DFT results

| Crystal | Space group | Case | Method | Remark | Result |
|---|---|---|---|---|---|
| Y8GaSb3Te4 | R-3m, no. 166 | Sn atom occupying a Sb lattice site, 1 in 6 | DFT-PBEsol | - | density of states within about 0.4 eV of the Fermi level 0.318 states/eV per atom |
| Pd6Sn2Te | P-62m, no. 189 | - | mTASK | - | density of states within about 0.4 eV of the Fermi level 0.325 states/eV per atom |
| Mg7Sb | Fm-3m | - | DFT-PBEsol | - | density of states within about 0.4 eV of the Fermi level 0.402 states/eV per atom |
| Hf3Sn2Se5Te5 | P1 | neutral Se vacancy (site 5 of 5), 30-atom cell | optB88-vdW | - | density of states within about 0.4 eV of the Fermi level 0.322 states/eV per atom |
| Sr7Bi3O2 | I4/mmm, no. 139 | - | DFT (r2SCAN) | doubtful | density of states within about 0.4 eV of the Fermi level 0.426 states/eV per atom |
| Ti4Rh5Cu | P4/mmm | neutral Rh vacancy (site 1 of 3), 40-atom cell | optB88-vdW | - | density of states within about 0.4 eV of the Fermi level 0.804 states/eV per atom |
| Ni3In | P63/mmc | Cu substituting for Ni, 1 in 18 | hybrid DFT (HSE06) | - | density of states within about 0.4 eV of the Fermi level 0.330 states/eV per atom; spin polarisation near the Fermi level -23.84 %; largest spin moment on one atom 0.740 μB |
| Mg2Cu5Ga4 | Fmmm, no. 69 | neutral Cu-on-Mg antisite defect, 33-atom cell | SOGGA | - | density of states within about 0.4 eV of the Fermi level 0.292 states/eV per atom |
| Ba5As2 | C2/c, no. 15 | - | DFT (r2SCAN) | - | density of states within about 0.4 eV of the Fermi level 0.842 states/eV per atom |
| CaAg4Al8Si | P4mm | - | DFT-PBEsol | - | density of states within about 0.4 eV of the Fermi level 0.287 states/eV per atom |
| SrZn2Al6 | P4/mmm, no. 123 | K atom occupying a Sr lattice site, 1 in 4 | WC | - | density of states within about 0.4 eV of the Fermi level 0.411 states/eV per atom |
| Ba3YFe2O9 | P-3m1 | neutral Ba vacancy (site 2 of 2), 30-atom cell | DFT-PBEsol | - | density of states within about 0.4 eV of the Fermi level 0.260 states/eV per atom; spin polarisation near the Fermi level -43.08 %; net spin moment of the cell 12 μB; largest spin moment on one atom 2.165 μB |